Calculated properties

SnZrS₃Te (space group P2₁) ((4,4) superlattice) was studied in DFT (r2SCAN), where its CBM effective mass equals 1.03 mₑ. SiGeN2O (space group Cm) (2 + 2 superlattice) was studied in DFT (PBE), where its CBM effective mass equals 0.46 mₑ. Within DFT (PBEsol), AgAlSeS (space group I212121) (1 + 1 superlattice) is found to have a CBM effective mass of 0.17 mₑ. tetragonal perovskite TiPbO₃ was studied in DFT (PBE) (remark: doubtful), where its CBM effective mass equals 1.04 mₑ. tungsten sulfide (WS₂) (space group P6₃/mmc) was studied in rev-vdW-DF2, where its CBM effective mass equals 0.53 mₑ. Within DFT (PBE), cubic ZrBaO₃ (space group Pm3̄m) is found to have a CBM effective mass of 0.51 mₑ. MgCd3S4 (space group P-43m) was studied in WC, where its CBM effective mass equals 0.15 mₑ. ordered W₀.₅Mo₀.₅SeS (space group P6̄m2) ((2,2) superlattice) was studied in GFN1-xTB (tight binding), where its CBM effective mass equals 0.59 mₑ.